Simulation summary

- O-covered Ir–Ru–Ir(111) surface under a strain of +2%: r2SCAN (VASP, free layers: 2, layers: 4, spin orbit: False) E_ads(O) at 1/4 ML -1.77 eV, perpendicular stretch frequency ν⊥ of O adatoms at 1/4 ML 453 cm-1